- Y2ScZr3N6 in C2/m: r2SCAN meta-GGA wavelength (dip in reflectance) 490 nm, reflectance (dip in reflectance) 2 %
- RhPt in R-3m: r2SCAN meta-GGA nearest neighbours (Rh–Rh) 2.63 Å, nearest neighbours (Pt–Pt) 2.74 Å
- BaHgMnBr4 in P2_1/m: r2SCAN+U+rVV10 calculated band gap 3.4 eV
- VFe4Ge in C2/m: r2SCAN+SOC magnetic anisotropy constant 0.63 MJ/m³, magnetic anisotropy energy 0.058 meV per magnetic atom, magnetic anisotropy field 1.2 T, magnetic hardness parameter 0.68, bound on the energy product 338 kJ/m³, spin magnetisation 1.30 T
- MnRh2IrO8 in Cmmm: r2SCAN+U absorption of a small sphere in water (400 to 700 nm) 13 μm²/μm³, absorption of a small sphere in water (700 to 1350 nm) 10 μm²/μm³
- Sc3Ni4Zn4 in Immm: r2SCAN meta-GGA permittivity at 633 nm (ε1) -8.9, permittivity at 633 nm (ε2) 21
- Nb5Cr4Al in P4/mmm: HSE06 hybrid DFT calculated band gap 0.0 eV
- CaCuZn3 in Cmcm: r2SCAN meta-GGA permittivity at 633 nm (ε1) -10, permittivity at 633 nm (ε2) 17
- DyPt4In in F-43m: r2SCAN meta-GGA absorption of a small sphere in water (400 to 700 nm) 12 μm²/μm³, absorption of a small sphere in water (700 to 1350 nm) 4.6 μm²/μm³
- Ti2PSe in R3m: r2SCAN meta-GGA interband ε2 (3 eV) 10, interband ε2 (5 eV) 7.3
- dipotassium pentafluoroaluminate in P4/mmm: r2SCAN shifted to the HSE06 gap refractive index at 589 nm (across c) 1.35, refractive index at 589 nm (along c) 1.36
- KIrZnH6 in P312: r2SCAN meta-GGA formation energy -0.3 eV per atom
- Rb2U2PuS6 in C2/m: HSE06 hybrid DFT calculated band gap 0.4 eV
- Co3Ga5 in P-4n2: r2SCAN meta-GGA nearest neighbours (Co–Ga) 2.32 Å
- IrGa2 in Cmcm: r2SCAN meta-GGA nearest neighbours (Ir–Ga) 2.46 Å
- TmPO4 in I41/amd: r2SCAN meta-GGA nearest neighbours (P–O) 1.54 Å, nearest neighbours (Tm–O) 2.26 Å